* wurtzite ZnO (P63mc), Ag on Zn's site next to Ga on Zn's site, charge +1, spin 1/2, about C1 symmetry, nucleus: Zn with 4 O at 1.96 to 1.99 Å, 3.08 Å from the atom with the most spin: r2SCAN on HSE06 geometries CQ(⁶⁷Zn) 6.95 MHz, ∫(ρ↑ − ρ↓) dV over the atom's Voronoi cell 0.007 electrons